Computed values

a-InGaZnO4 at a low density of 5.53 g/cm³, O atom (bonded to 2 In and 2 Zn; 3.26 Å from the defect) at an O vacancy (charge 0; the missing O was bonded to 3 In; nearest metals In at 1.8 Å, In at 2.3 Å, In at 2.3 Å, Ga at 3.6 Å and Zn at 3.6 Å) by LAK on r2SCAN geometries (remark: such values missed their lab check; a learned potential made the glass) -> quadrupole coupling C_Q of ¹⁷O -1.65 MHz
titanium disilicide (space group Fddd, #70), C54 structure, axes b < a < c, in compression along [001], other stresses relaxed by PBEsol (remark: past the first instability in r2SCAN) -> true compressive stress (at 16% compressive strain) 84.5 GPa, true compressive stress (at 16.6% compressive strain) 85.1 GPa, true compressive stress (at 18% compressive strain) 82.4 GPa
the aqueous cleavage of the Si-O bond of Si(OH)2F-OSiH3 (a cluster model of SiO2) by HF with acetic acid, 3 further explicit waters, etchant at 1 mol/L, its parts already together, associative path by ωB97M-V/C-PCM//B3LYP-D4 (remark: this method missed its lab check) -> Gibbs energy of the product complex relative to the separated reactants (25 °C) 24.7 kJ/mol
the gas-phase reaction Al(CH3CH(CH3)O)(CH3)2 + B(OH)(OSiH3)2 → Al(OB(OSiH3)2)(CH3CH(CH3)O)(CH3) + CH4, second reactant: a molecular model of boron's hydroxyl; surface modeled: silica by ωB97M-V//ωB97X-D3(BJ) (remark: not checked against measurements) -> activation enthalpy at 298 K (from separated reactants, singlet path) -14.2 kJ/mol
rhombohedral InGaZnO4 (R3m) with Sn substituting for 25% of the Ga (3.1×10²¹ dopants per cm³), crystal with separate Ga and Zn layers, neutral dopants in a periodic supercell, undoped r2SCAN lattice parameters, without SOC by TASK on r2SCAN geometries (remark: not checked against measurements) -> calculated band gap of the undoped host 2.669 eV
reactant complex of the gas-phase protolysis Al(CH3CH(CH3)O)(CH3)2 + HCl → Al(CH3)2Cl + CH3CH(CH3)OH, multiplicity = 1 by ωB97X-D3(BJ) -> entropy at 298 K and 1 bar relative to the separated reactants -143.3 J/(mol K), total Hirshfeld charge on the first reactant's atoms 0.11 e
molybdenum (110) (clean starting surface, added hydrogen coverage 3.6 nm⁻²), recoil ejection of Mo from the surface, kick along the outward normal to the Mo atom, which has 10 Mo-Mo and 1 Mo-H bonds to the surface and lies 1.07 Å below the highest atom, 0.84 nm² cell at 0 K, one trajectory after a recoil of 8.206 eV by r2SCAN molecular dynamics -> kinetic energy of the Mo along the normal (at 13.99 fs) 7.19 eV, kinetic energy of the Mo along the normal (at 27.19 fs) 5.97 eV, kinetic energy of the Mo along the normal (at 42.59 fs) 4.73 eV, kinetic energy of the Mo along the normal (at 60.19 fs) 3.54 eV, kinetic energy of the Mo along the normal (at 79.99 fs) 2.51 eV, kinetic energy of the Mo along the normal (at 104.19 fs) 1.66 eV
4H-silicon carbide (space group P63mc, #186), B substitutional on C complexed with an O interstitial defect, 4H polytype, charge +2, spin 1/2, on the quasi-cubic site of C, about Cs symmetry, nucleus: Si with 4 C at 1.88 to 1.90 Å, 2.91 Å from the atom with the most spin by DD-PBE0 on HSE06 geometries (remark: the isotropic part lacks core polarization) -> isotropic ²⁹Si hyperfine coupling a 6.84 MHz, axial ²⁹Si hyperfine coupling b (A∥ = a + 2b) -2.35 MHz
perovskite-phase SrTiO3 with 1 scandium and 1 tantalum co-substituted for titanium in every 8 formula units, lowest-energy configuration found, zero stress, space group Cm, pseudocubic axes with a ≤ b ≤ c by LDA (remark: not checked against measurements; functionals give different space groups; the cell is polar, so this may be a frozen ferroelectric's response; omits the quantum motion that keeps real SrTiO3 non-polar; includes local shifts around the defects) -> ionic polarization from formal charges 7.8 μC/cm²
beta-silicon nitride, C interstitial defect, spin state with total moment 1 μB for defect charge -3 and 0 μB for defect charge -4, metastable form of the defect at charge -3 by DD-r2SCAN (remark: one charge is never the lowest (negative U); the same atoms are lower as another defect; an unsure charge correction; such values missed their lab check) -> vertical emission energy if radiative (electron capture at charge -3) 0.61 eV, vertical photoionization energy (electron release from charge -4) 3.66 eV, vertical emission energy if radiative (hole capture at charge -4) 3.29 eV, vertical photoionization energy (hole release from charge -3) 6.34 eV
otherwise clean Si(001)-2×1, reaction SiH2Cl* → SiH2* + Cl* (decomposition of an adsorbed fragment; the group's Cl moves to a surface Si atom that is three or more bonds from its site, and its Si atom bonds to a surface Si atom that is two bonds from its site) at the two atoms of one dimer (Si-SiH2Cl and Ge-Cl), 2.36 nm² cell by rev-vdW-DF2//r2SCAN+rVV10 (remark: r2SCAN+rVV10 missed its lab check on barriers; a lower path may exist; a state with two lone dangling bonds may have a lower, spin-polarized form) -> activation barrier 0.55 eV, reverse barrier 0.89 eV
alpha-alumina, Li substitutional on Al, minimum-energy configuration at every charge state by DD-r2SCAN (remark: not checked against measurements) -> lowest principal value of the elastic dipole (positive if it expands the crystal) (charge -2, Fermi level at the valence band top) -3.4 eV, middle principal value of the elastic dipole (positive if it expands the crystal) (charge -2, Fermi level at the valence band top) 13.3 eV, highest principal value of the elastic dipole (positive if it expands the crystal) (charge -2, Fermi level at the valence band top) 13.3 eV